Simulation summary

compound  case  theory  remark  initial-state Ga 1s binding-energy shift (relative to its element's mean in the defect-free film) [eV]  initial-state Ga 1s binding-energy shift (relative to the same atom without the defect) [eV]
amorphous InGaZnO4  Ga atom (bonded to 5 O; 2.50 Å from the defect) at an O vacancy holding two H (charge +2; as one H on metal and a hydroxyl; the missing O was bonded to 2 In and 1 Ga; nearest metals Ga at 1.8 Å, In at 2.1 Å, In at 3.0 Å, Ga at 3.7 Å and Ga at 3.7 Å)  r²SCAN  not checked against measurements; a learned potential made the glass; without the cell's charged background, about 0.2 eV higher per unit of positive charge; with the core hole its sign may differ  0.23  0.54